Simulation summary

We ran PBEsol on hexagonal CaHg₃ (P6₃/mmc) (cell and coordinates from the r²SCAN meta-GGA) and found that its product of bulk resistivity and electron mean free path for current along a, with constant mean free path is 13.2 ×10⁻¹⁶ Ω m², its c-axis ρ₀λ figure of merit in the constant-mean-free-path approximation is 11.4 ×10⁻¹⁶ Ω m² and its product of bulk resistivity and electron mean free path ρ0λ (constant λ, conductivity averaged over directions) is 12.5 ×10⁻¹⁶ Ω m². When orthorhombic SrPtIn₄ (Cmcm) (r2SCAN-relaxed structure, a < c < b) is calculated with PBEsol, the product of bulk resistivity and electron mean free path for current along a, with constant mean free path is 13.8 ×10⁻¹⁶ Ω m², the ρ₀λ product along b (constant mean free path approximation) is 23.9 ×10⁻¹⁶ Ω m², the c-axis ρ₀λ figure of merit in the constant-mean-free-path approximation is 18.6 ×10⁻¹⁶ Ω m² and the product of bulk resistivity and electron mean free path ρ0λ (constant λ, conductivity averaged over directions) is 17.8 ×10⁻¹⁶ Ω m². We ran LAK on monoclinic Ca₄Pd₄Si₃ (C2/c) (r2SCAN-optimized geometry with lattice parameters b < c < a) and found that its product of bulk resistivity and electron mean free path ρ0λ (constant λ, conductivity averaged over directions) is 28.9 ×10⁻¹⁶ Ω m². We ran r²SCAN + SOC on Pt7Cu (Fm-3m) (r2SCAN structure) and found that its product of bulk resistivity and electron mean free path, ρ₀λ, for constant mean free path is 5.89 ×10⁻¹⁶ Ω m². When tetragonal TlCu₆S₄ (I4/mmm) (cell and coordinates from the r²SCAN meta-GGA) is calculated with LAK, the product of bulk resistivity and electron mean free path for current along a, with constant mean free path is 26.2 ×10⁻¹⁶ Ω m², the c-axis ρ₀λ figure of merit in the constant-mean-free-path approximation is 161 ×10⁻¹⁶ Ω m² and the product of bulk resistivity and electron mean free path ρ0λ (constant λ, conductivity averaged over directions) is 36.3 ×10⁻¹⁶ Ω m². We ran LAK on rhombohedral LuMo₆S₈ (R3̄) (cell and coordinates from the r²SCAN meta-GGA) and found that its product of bulk resistivity and electron mean free path for current along a, with constant mean free path is 109 ×10⁻¹⁶ Ω m², its c-axis ρ₀λ figure of merit in the constant-mean-free-path approximation is 22.5 ×10⁻¹⁶ Ω m² and its product of bulk resistivity and electron mean free path ρ0λ (constant λ, conductivity averaged over directions) is 47.7 ×10⁻¹⁶ Ω m². We ran HSE06 on orthorhombic Pd₃Si (Pnma) (r²SCAN geometry, c < a < b setting) and found that its product of bulk resistivity and electron mean free path for current along a, with constant mean free path is 31.4 ×10⁻¹⁶ Ω m², its ρ₀λ product along b (constant mean free path approximation) is 26.6 ×10⁻¹⁶ Ω m², its c-axis ρ₀λ figure of merit in the constant-mean-free-path approximation is 35.0 ×10⁻¹⁶ Ω m² and its product of bulk resistivity and electron mean free path ρ0λ (constant λ, conductivity averaged over directions) is 30.6 ×10⁻¹⁶ Ω m². When orthorhombic MoP₂ (Cmc2₁) (r2SCAN-relaxed structure, a < c < b) is calculated with HSE06, the product of bulk resistivity and electron mean free path for current along a, with constant mean free path is 62.8 ×10⁻¹⁶ Ω m², the ρ₀λ product along b (constant mean free path approximation) is 144 ×10⁻¹⁶ Ω m², the c-axis ρ₀λ figure of merit in the constant-mean-free-path approximation is 47.1 ×10⁻¹⁶ Ω m² and the product of bulk resistivity and electron mean free path ρ0λ (constant λ, conductivity averaged over directions) is 68.0 ×10⁻¹⁶ Ω m². We ran LAK on tetragonal Sc₂RuIn (P4/mmm) (remark: not checked against measurements) and found that its product of bulk resistivity and electron mean free path for current along a, with constant mean free path is 24.1 ×10⁻¹⁶ Ω m², its c-axis ρ₀λ figure of merit in the constant-mean-free-path approximation is 12.9 ×10⁻¹⁶ Ω m² and its directionally averaged resistivity–mean free path product, constant-λ approximation is 18.7 ×10⁻¹⁶ Ω m². We ran LAK on orthorhombic SrNiGe₂ (Cmcm) (r²SCAN geometry, c < a < b setting) and found that its product of bulk resistivity and electron mean free path for current along a, with constant mean free path is 13.9 ×10⁻¹⁶ Ω m², its ρ₀λ product along b (constant mean free path approximation) is 23.2 ×10⁻¹⁶ Ω m², its c-axis ρ₀λ figure of merit in the constant-mean-free-path approximation is 10.1 ×10⁻¹⁶ Ω m² and its product of bulk resistivity and electron mean free path ρ0λ (constant λ, conductivity averaged over directions) is 14.0 ×10⁻¹⁶ Ω m². We ran r²SCAN on cubic WAl₁₂ (Im3̄) (cell and coordinates from the r²SCAN meta-GGA) and found that its product of bulk resistivity and electron mean free path, ρ₀λ, for constant mean free path is 22.6 ×10⁻¹⁶ Ω m². When tetragonal TiGeSb (P4/nmm) (cell and coordinates from the r²SCAN meta-GGA) is calculated with LAK, the product of bulk resistivity and electron mean free path for current along a, with constant mean free path is 12.7 ×10⁻¹⁶ Ω m², the c-axis ρ₀λ figure of merit in the constant-mean-free-path approximation is 48.1 ×10⁻¹⁶ Ω m² and the product of bulk resistivity and electron mean free path ρ0λ (constant λ, conductivity averaged over directions) is 16.8 ×10⁻¹⁶ Ω m². When KIn4 (I4/mmm) (r2SCAN structure) is calculated with r²SCAN + SOC, the product of bulk resistivity and electron mean free path for current along a, with constant mean free path is 18.1 ×10⁻¹⁶ Ω m², the c-axis ρ₀λ figure of merit in the constant-mean-free-path approximation is 66.0 ×10⁻¹⁶ Ω m² and the product of bulk resistivity and electron mean free path ρ0λ (constant λ, conductivity averaged over directions) is 23.9 ×10⁻¹⁶ Ω m². We ran PBEsol on orthorhombic YPd₂Ge (Pnma) (crystal structure from r²SCAN, lattice constants ordered c < b < a) and found that its product of bulk resistivity and electron mean free path for current along a, with constant mean free path is 33.7 ×10⁻¹⁶ Ω m², its ρ₀λ product along b (constant mean free path approximation) is 22.4 ×10⁻¹⁶ Ω m², its c-axis ρ₀λ figure of merit in the constant-mean-free-path approximation is 47.3 ×10⁻¹⁶ Ω m² and its product of bulk resistivity and electron mean free path ρ0λ (constant λ, conductivity averaged over directions) is 31.4 ×10⁻¹⁶ Ω m². We ran RPBE on hexagonal Ni₃Sn (P6₃/mmc) (remark: not checked against measurements) and found that its product of bulk resistivity and electron mean free path for current along a, with constant mean free path is 20.7 ×10⁻¹⁶ Ω m², its c-axis ρ₀λ figure of merit in the constant-mean-free-path approximation is 7.71 ×10⁻¹⁶ Ω m² and its directionally averaged resistivity–mean free path product, constant-λ approximation is 13.3 ×10⁻¹⁶ Ω m². We ran PBEsol on La2Ni5B4 (C2/m) (r2SCAN structure, axes b < c < a) and found that its product of bulk resistivity and electron mean free path ρ0λ (constant λ, conductivity averaged over directions) is 19.8 ×10⁻¹⁶ Ω m². We ran LAK on YReB4 (Pbam) (r2SCAN structure, axes c < a < b) and found that its product of bulk resistivity and electron mean free path for current along a, with constant mean free path is 22.6 ×10⁻¹⁶ Ω m², its ρ₀λ product along b (constant mean free path approximation) is 46.2 ×10⁻¹⁶ Ω m², its c-axis ρ₀λ figure of merit in the constant-mean-free-path approximation is 30.1 ×10⁻¹⁶ Ω m² and its product of bulk resistivity and electron mean free path ρ0λ (constant λ, conductivity averaged over directions) is 30.3 ×10⁻¹⁶ Ω m². When Y3WB7 (Cmcm) (r2SCAN structure, axes a < c < b) is calculated with r²SCAN + SOC, the product of bulk resistivity and electron mean free path for current along a, with constant mean free path is 53.5 ×10⁻¹⁶ Ω m², the ρ₀λ product along b (constant mean free path approximation) is 86.6 ×10⁻¹⁶ Ω m², the c-axis ρ₀λ figure of merit in the constant-mean-free-path approximation is 86.5 ×10⁻¹⁶ Ω m² and the product of bulk resistivity and electron mean free path ρ0λ (constant λ, conductivity averaged over directions) is 71.8 ×10⁻¹⁶ Ω m². When hexagonal Pd₂Si (P6̄2m) (cell and coordinates from the r²SCAN meta-GGA) is calculated with LAK, the product of bulk resistivity and electron mean free path for current along a, with constant mean free path is 21.3 ×10⁻¹⁶ Ω m², the c-axis ρ₀λ figure of merit in the constant-mean-free-path approximation is 14.4 ×10⁻¹⁶ Ω m² and the product of bulk resistivity and electron mean free path ρ0λ (constant λ, conductivity averaged over directions) is 18.3 ×10⁻¹⁶ Ω m². When orthorhombic Lu₃BC₃ (Cmcm) (r2SCAN-relaxed structure, a < b < c) is calculated with PBEsol, the product of bulk resistivity and electron mean free path for current along a, with constant mean free path is 44.0 ×10⁻¹⁶ Ω m², the ρ₀λ product along b (constant mean free path approximation) is 42.3 ×10⁻¹⁶ Ω m², the c-axis ρ₀λ figure of merit in the constant-mean-free-path approximation is 38.1 ×10⁻¹⁶ Ω m² and the product of bulk resistivity and electron mean free path ρ0λ (constant λ, conductivity averaged over directions) is 41.3 ×10⁻¹⁶ Ω m². We ran LAK on HfOs₂ Laves phase (cell and coordinates from the r²SCAN meta-GGA) and found that its product of bulk resistivity and electron mean free path for current along a, with constant mean free path is 20.5 ×10⁻¹⁶ Ω m², its c-axis ρ₀λ figure of merit in the constant-mean-free-path approximation is 10.5 ×10⁻¹⁶ Ω m² and its product of bulk resistivity and electron mean free path ρ0λ (constant λ, conductivity averaged over directions) is 15.6 ×10⁻¹⁶ Ω m². We ran r²SCAN + SOC on Pd3As (I-4) (r2SCAN structure) and found that its product of bulk resistivity and electron mean free path for current along a, with constant mean free path is 34.2 ×10⁻¹⁶ Ω m², its c-axis ρ₀λ figure of merit in the constant-mean-free-path approximation is 16.2 ×10⁻¹⁶ Ω m² and its product of bulk resistivity and electron mean free path ρ0λ (constant λ, conductivity averaged over directions) is 25.0 ×10⁻¹⁶ Ω m². When orthorhombic K₄P₃ (Cmcm) (r2SCAN-relaxed structure, a < b < c) is calculated with r²SCAN (remark: without dispersion, so weakly bound layers or chains may lie too far apart), the product of bulk resistivity and electron mean free path for current along a, with constant mean free path is 29.2 ×10⁻¹⁶ Ω m², the ρ₀λ product along b (constant mean free path approximation) is 1080 ×10⁻¹⁶ Ω m², the c-axis ρ₀λ figure of merit in the constant-mean-free-path approximation is 227 ×10⁻¹⁶ Ω m² and the product of bulk resistivity and electron mean free path ρ0λ (constant λ, conductivity averaged over directions) is 75.7 ×10⁻¹⁶ Ω m². We ran LAK on tetragonal Pd₅GaAs (P4/mmm) (cell and coordinates from the r²SCAN meta-GGA) and found that its product of bulk resistivity and electron mean free path for current along a, with constant mean free path is 37.2 ×10⁻¹⁶ Ω m², its c-axis ρ₀λ figure of merit in the constant-mean-free-path approximation is 29.8 ×10⁻¹⁶ Ω m² and its product of bulk resistivity and electron mean free path ρ0λ (constant λ, conductivity averaged over directions) is 34.4 ×10⁻¹⁶ Ω m².